Calculated properties

| Formula | Theory | Result |
|---|---|---|
| NV defect (q = −1) in (+2, +2, 0)%-strained diamond with Si in each of three side positions (0.5% of C as C-13, 10% of Si as Si-29) | r²SCAN hyperfine tensors in a cluster-correlation expansion | spin dephasing time T_2* 3.52 µs; transverse relaxation time T_2 2.01 ms |
| NV⁻ in 3C-SiC at (+1, +1, 0)% strain, 1% ¹³C and 3.5% ²⁹Si | r²SCAN hyperfine tensors in a cluster-correlation expansion (single nuclei) | spin dephasing time T_2* 0.580 µs |